| Formula | Symmetry | Method | ω<sub>log</sub> [meV] | Clean-limit London penetration depth [nm] | Coherence length ξ of the defect-free superconductor [nm] | Relative spread of the superconducting gap Δ<sub>k</sub> across the Fermi surface [%] | Electron–phonon coupling constant times mean square phonon energy [meV²] |
|---|---|---|---|---|---|---|---|
| rock-salt ThN | Fm-3m | PBEsol | 23.7 | 36 | 612 | 43 | 430 |